Within DFT (r2SCAN), La3Re5Si7 in Pmm2, no. 25 is found to have a net magnetic moment μ of 0.00 μ_B/atom.